Computed values

potassium tetrahydridozincate (K₂ZnH₄) (Pnma, No. 62) by r2SCAN => electronic dielectric constant 2.89, lattice contribution to the static dielectric constant 4.49, refractive index (RI) 1.70, birefringence Δn 0.007, reflectance in the transparent region below the gap 0.067, electronic dipole polarizability 10.5 Å³ per formula unit